| Formula | System | Functional | Remark | log10 of the fractional coverage of physisorbed or chemisorbed intact molecules in equilibrium with the gas at 250 °C, not counting reactions |
|---|---|---|---|---|
| methylated a-SiO₂ (SiOCH model) with 2.8 Si-CH₃ and 1.4 OH per nm² | acetone adsorbed, 1.45 nm² cell, gas at 10 Pa | transition-state theory on optB88-vdW//r²SCAN+rVV10 | not checked against measurements; one patch of a glass that a learned potential made; the slab may have a lower form | -4.0 |